1. PtNi2Mg4O8 in C2/m: r2SCAN+U maximum on-site magnetic moment 1.65 μ_B, saturation magnetisation μ_0M_s 0.00 T, energy gain of the FM state over the most stable alternative spin configuration -122 meV per magnetic atom